Computed values

W2Ca2N5 [#12] / vdW-DF3-opt2 / density of states within about 0.2 eV of the Fermi energy: 0.191 states/eV per atom
CaLa2Pt2 [P4/mbm], (100) surface, 7.9 Å film / HSE06 / density of states within about 0.2 eV of the Fermi energy: 0.697 states/eV per atom